- In1 S1 in P6$_{3}$/mmc, nanosheet, N = 3 layers: HSEsol ionization energy 6.52 eV
- ordered Hf$_{0.4}$Zr$_{0.6}$N in C2/m, neutral Hf vacancy, 30 atoms per supercell: GGA-PBE average nearest-neighbor outward relaxation at the defect site 0.102 angstrom, maximum displacement of a host atom from its unrelaxed position 0.104 angstrom
- (110)-oriented Pb1 Se5 Sn4 surface in I4/mmm, 12.0 Å thick film: GGA-PBEsol (remark: doubtful) surface energy 0.16 J m⁻²
- (100)-oriented Al4 Cu1 Ru1 surface in I422, 8.9 Å thick film: vdW-DF-C09 work function Φ 4.21 eV
- Al, (0001)-oriented film, approximately 12 Å thick, with In on the outermost Al sites: GGA-PBEsol theoretical VBM–CBM gap 0.00 eV
- Ge3Si in P63mc, (10-10) surface, 6.9 Å film, hydrogen-capped: HSE06 hybrid DFT theoretical VBM–CBM gap 1.80 eV
- Nb1 S2 in P6$_{3}$/mmc: GFN1-xTB (tight binding) DOS within ~0.4 eV of E$_{F}$ 0.987 states/eV per atom
- rock-salt LiBr, substitutional S on the Br site, 1 of 16 replaced: AM05 ΔE$_{sub}$ 2.98 eV
- Cs1 La1 S2 in R$\bar{3}$m, substitutional P on the S site, 1 of 14 replaced: MACE-MPA-0 (machine-learned potential) ΔE$_{sub}$ 2.53 eV
- (11$\bar{2}$0)-oriented Bi1 In2 P1 surface in R3m, 6.6 Å thick film: GGA-PBEsol ionization energy 4.61 eV
- Al3 Ni1 Ru1 in I4mm, neutral Ru vacancy, pure-element reservoirs, 25-atom supercell: GGA-PBE (remark: doubtful: it includes the strain energy of another functional's geometry) E$_{f}$ 1.93 eV
- (100)-oriented ordered PdGe$_{0.5}$Si$_{0.5}$ surface in P2$_{1}$, 4.9 Å thick film: r2SCAN meta-GGA (remark: doubtful: it includes the strain energy of another functional's geometry) surface energy 0.57 J m⁻²